DFT results

Within r2SCAN, an O atom (bonded to 2 In, 1 Ga and 1 Zn; 3.05 Å from the defect) at an O vacancy holding one H (charge -1; as H on metal; the missing O was bonded to 2 In and 1 Ga; nearest metals Ga at 1.7 Å, In at 2.6 Å, Ga at 3.2 Å, Zn at 3.3 Å and In at 3.5 Å) in low-density amorphous InGaZnO<sub>4</sub> (4.75 g/cm³) (remark: not checked against measurements; a learned potential made the glass; it may ionize in a larger cell; metals trap two of the electrons, and in HSE06 such forms are almost never as stable as charge +1; without the cell's charged background, about 0.2 eV higher per unit of positive charge; with the core hole its sign may differ) is found to have an initial-state O 1s binding-energy shift (relative to its element's mean in the defect-free film) of -0.01 eV and an initial-state O 1s binding-energy shift (relative to the same atom without the defect) of 0.03 eV.
The reaction [C4H9O3P]H* + MoCl5 → [C4H9O3P]MoCl4* + HCl at a full inhibitor layer of butylphosphonic acid (bound by BuPO3H2 + H* → PC4H10O3* + H2; 5.1 per nm²) on Si(100)-(2×1), with one H on each dimer atom (1.18 nm² cell, gas at 10 Pa) was studied in transition-state theory on r2SCAN+rVV10 (remark: not checked against measurements; from a constrained structure, not a true saddle; its electronic state is in doubt; the true top may be higher; with estimated vibrations), where its Arrhenius activation energy of the reaction from the adsorbed state (400 °C) equals 2.16 eV, its log10 of the prefactor of the reaction from the adsorbed state in s⁻¹ (400 °C) equals 12.7, its log10 of the rate constant of the reaction from the adsorbed state in s⁻¹ (400 °C) equals -3.4 and its log10 of the reaction probability per collision (400 °C) equals -15.5.
the reaction Ru(EtCp)2* + O* → Ru(EtCp)* + cyclo[C(CH2CH3)(O)CHCHCHCH]* on Ru(10-15) was studied in RPBE//rev-vdW-DF2 (remark: a much lower path may exist; only an estimate, as no saddle converged), where its activation barrier from the separately adsorbed reactants equals 1.27 eV.
a free-standing (100) film of 8 cation layers cut from tetragonal (P42/nmc) HfO2 (indexed on a 3.6 × 3.6 × 5.2 Å cell, with 3 H2O taken up on each face per 37 Å² cell) was studied in one-shot HSE06 on r2SCAN+rVV10 orbitals and geometries (remark: not checked against measurements; it may have no barrier to the lower form; some molecules are loosely bound and turn easily; sensitive to the arrangement of H; only metastable; the k-mesh can miss a band edge), where its ionisation energy (mean of both faces) equals 7.24 eV, its electron affinity (mean of both faces) equals 1.12 eV and its calculated band gap (counting any surface states) equals 6.1 eV.
Within r2SCAN+rVV10, the reaction O-H* + (O)2Hf(C5H5)(NMe2)* → (O)3Hf(C5H5)* + HNMe2 (later ligand exchange; following O-H* + HfCp(NMe2)3 → O-Hf(C5H5)(NMe2)2* + HNMe2 and then O-H* + O-Hf(C5H5)(NMe2)2* → (O)2Hf(C5H5)(NMe2)* + HNMe2; the grafted Hf is bonded to two O of the surface) on amorphous SiO2 with 4.1 OH per nm² (1.45 nm² cell) (remark: one patch of a glass that a learned potential made) is found to have a Bader charge of the reacting O atom at the transition state of -1.49 e, a Bader charge of the reacting H atom at the transition state of 0.54 e, a Bader charge of the reacting Hf atom at the transition state of 2.53 e and a Bader charge of the reacting N atom at the transition state of -1.17 e.
the Σ77 (8-23)[11-2] symmetric tilt grain boundary in fcc Cu was studied in LAK + Landauer transport (remark: the same calculation in r2SCAN missed its lab check), where its specific resistance equals 0.149 fΩ m², its mean electron reflection probability equals 14.5 % and its Landauer conductance per area equals 0.9714 ×10¹⁵ S/m².